(111) face of bare iridium, ordered monolayer of the carboxylic acid C13H10O2 (R-COOH → RCOO* + ½ H2, R = biphenyl-4-yl), surface density 4.49 molecules per nm², 2 in each cell by r²SCAN+rVV10 on rev-vdW-DF2 geometries (remark: not checked against measurements) => work function of the uncoated surface 5.64 eV
(110) face of bare tantalum, ordered monolayer of the sulfonic acid C12H26O3S (R-SO3H → RSO3* + ½ H2, R = dodecyl), surface density 4.35 molecules per nm², 1 in each cell by optB88-vdW on rev-vdW-DF2 geometries (remark: not checked against measurements; noisy by about 0.05 eV) => work function of the uncoated surface 4.99 eV
(111) face of bare aluminum, ordered monolayer of the carboxylic acid C13H26O2 (R-COOH → RCOO* + ½ H2, R = dodecyl), surface density 3.63 molecules per nm², 1 in each cell by optB88-vdW on rev-vdW-DF2 geometries (remark: not checked against measurements; noisy by about 0.05 eV) => work function of the uncoated surface 4.23 eV